BaHfAs2 (R-3m) | r2SCAN meta-GGA | electronic DOS in a window of about ±0.2 eV centered on the Fermi energy: 0.127 states/eV per atom
Y2GaTe (Cmcm), (001) surface, 4.1 Å film | r2SCAN meta-GGA | electronic DOS in a window of about ±0.2 eV centered on the Fermi energy: 0.609 states/eV per atom
(110) Al1 Rh1 Ru1 Ti1 surface (F-43m, No. 216), d_slab = 4.3 Å | WC | electronic DOS in a window of about ±0.2 eV centered on the Fermi energy: 0.729 states/eV per atom
(110) Ge3 Pt2 W1 surface (Pmc21, No. 26), d_slab = 10.1 Å | DFT-LDA | electronic DOS in a window of about ±0.2 eV centered on the Fermi energy: 0.413 states/eV per atom
ScFeSi (I4/mmm), (100) surface, 7.7 Å film | r2SCAN meta-GGA | electronic DOS in a window of about ±0.2 eV centered on the Fermi energy: 0.574 states/eV per atom | electron spin polarization in an energy window around EF: 0.30 % | largest on-site spin moment: 2.722 Bohr magnetons
Mn1 Rh1 Te1, (110) film, ca. 11 Å thick, in the ordered crystal's own setting, outermost Mn sites occupied by Fe | HSE06 hybrid DFT | electronic DOS in a window of about ±0.2 eV centered on the Fermi energy: 0.233 states/eV per atom | electron spin polarization in an energy window around EF: 89.07 % | largest on-site spin moment: 4.349 Bohr magnetons
SmCo2Ge2 (I4/mmm) | HISS | electronic DOS in a window of about ±0.2 eV centered on the Fermi energy: 0.333 states/eV per atom | electron spin polarization in an energy window around EF: 32.49 % | largest on-site spin moment: 5.788 Bohr magnetons
HfPt3Pd4 (Immm) | DFT (PBEsol) | electronic DOS in a window of about ±0.2 eV centered on the Fermi energy: 0.887 states/eV per atom
(11-20) N4 Nb1 Ta2 Zr1 surface (P-6m2, No. 187), d_slab = 7.5 Å | DFT (PBEsol) | electronic DOS in a window of about ±0.2 eV centered on the Fermi energy: 0.623 states/eV per atom
(101) Ba5 Ca1 Mg4 surface (P4/mmm, No. 123), d_slab = 12.6 Å | r²SCAN+SOC (remark: doubtful) | electronic DOS in a window of about ±0.2 eV centered on the Fermi energy: 1.178 states/eV per atom
(110) C2 Hf8 N3 surface (C2/m, No. 12), d_slab = 11.0 Å | HISS | electronic DOS in a window of about ±0.2 eV centered on the Fermi energy: 0.442 states/eV per atom
RhAl6Ge2 (P-62m), (10-10) surface, 17.5 Å film | MS-B86bl | electronic DOS in a window of about ±0.2 eV centered on the Fermi energy: 0.259 states/eV per atom
Ru3PtGeSi3 (P4mm), (110) surface, 6.3 Å film | HSE06 hybrid DFT | electronic DOS in a window of about ±0.2 eV centered on the Fermi energy: 0.295 states/eV per atom
(11-20) As1 P1 Sc2 surface (R-3m, No. 166), d_slab = 9.4 Å | r2SCAN meta-GGA | electronic DOS in a window of about ±0.2 eV centered on the Fermi energy: 0.289 states/eV per atom
(111) Cu1 Sn2 surface (Fm-3m, No. 225), d_slab = 14.8 Å | r2SCAN meta-GGA (remark: doubtful) | electronic DOS in a window of about ±0.2 eV centered on the Fermi energy: 0.452 states/eV per atom
(11-20) Al3 Cu2 Ta3 surface (P3m1, No. 156), d_slab = 8.7 Å | r2SCAN meta-GGA | electronic DOS in a window of about ±0.2 eV centered on the Fermi energy: 0.538 states/eV per atom
Au1 Cu1 Hf1 Ti1 (P4mm, No. 99) | HISS | electronic DOS in a window of about ±0.2 eV centered on the Fermi energy: 0.408 states/eV per atom | mean Fermi speed: 5.345 10⁵ m/s
La2 Rh1 Se1 (R-3m, No. 166) | DFT (PBEsol) | electronic DOS in a window of about ±0.2 eV centered on the Fermi energy: 0.573 states/eV per atom | mean Fermi speed: 4.351 10⁵ m/s | shear modulus (VRH average): 30.18 GPa | E_VRH: 79.61 GPa | elastic stiffness c11: 112.5 GPa | elastic stiffness c12: 46.70 GPa
UOSe (P4/nmm) | r2SCAN meta-GGA (remark: doubtful) | electronic DOS in a window of about ±0.2 eV centered on the Fermi energy: 1.198 states/eV per atom | electron spin polarization in an energy window around EF: 99.98 %
SrCo2Ga2 (I4/mmm), (100) surface, 4.1 Å film | HSE06 hybrid DFT | electronic DOS in a window of about ±0.2 eV centered on the Fermi energy: 0.396 states/eV per atom | largest on-site spin moment: 2.006 Bohr magnetons
(101) Fe1 Mo2 Ta3 surface (P4/mmm, No. 123), d_slab = 9.0 Å | DFT (PBEsol) | electronic DOS in a window of about ±0.2 eV centered on the Fermi energy: 0.831 states/eV per atom | electron spin polarization in an energy window around EF: -0.10 % | largest on-site spin moment: 0.638 Bohr magnetons
(001) Si1 W1 surface (P4/nmm, No. 129), d_slab = 11.2 Å | rev-vdW-DF2 | electronic DOS in a window of about ±0.2 eV centered on the Fermi energy: 0.836 states/eV per atom
(001) Co1 Ge2 Ho1 surface (Cmcm, No. 63), d_slab = 4.1 Å | N12 | electronic DOS in a window of about ±0.2 eV centered on the Fermi energy: 1.481 states/eV per atom | electron spin polarization in an energy window around EF: -47.31 % | largest on-site spin moment: 3.291 Bohr magnetons
Ba2IrO6 (Fm-3m), (110) surface, 11.4 Å film | v2-sregTM | electronic DOS in a window of about ±0.2 eV centered on the Fermi energy: 0.752 states/eV per atom
ZrAuIn (P63mc), (11-20) surface, 6.9 Å film | DFT-LDA | electronic DOS in a window of about ±0.2 eV centered on the Fermi energy: 0.981 states/eV per atom
(10-10) Mg2 Pd3 Sn1 surface (P-3m1, No. 164), d_slab = 11.7 Å | r2SCAN meta-GGA | electronic DOS in a window of about ±0.2 eV centered on the Fermi energy: 0.355 states/eV per atom
(110) Al4 Ni3 Ru1 surface (P4/mmm, No. 123), d_slab = 4.2 Å | DFT (PBEsol) | electronic DOS in a window of about ±0.2 eV centered on the Fermi energy: 0.709 states/eV per atom
BaRh2In5 (Immm), (010) surface, 15.6 Å film | r2SCAN meta-GGA | electronic DOS in a window of about ±0.2 eV centered on the Fermi energy: 0.508 states/eV per atom
Cr1 Ra1 S2, (001) film, ca. 9 Å thick, in the ordered crystal's own setting, outermost S sites occupied by O | HSE06 hybrid DFT | electronic DOS in a window of about ±0.2 eV centered on the Fermi energy: 0.077 states/eV per atom | electron spin polarization in an energy window around EF: 97.60 % | largest on-site spin moment: 2.882 Bohr magnetons
TaNb4Mo5 (P4/mmm) | HISS | electronic DOS in a window of about ±0.2 eV centered on the Fermi energy: 0.602 states/eV per atom
(101) Bi3 C2 Sc6 surface (I4/mmm, No. 139), d_slab = 4.3 Å | DFT (PBEsol) | electronic DOS in a window of about ±0.2 eV centered on the Fermi energy: 0.905 states/eV per atom
Ag1 Pd5 Zn4 (P4/mmm, No. 123) | SG4 | electronic DOS in a window of about ±0.2 eV centered on the Fermi energy: 0.244 states/eV per atom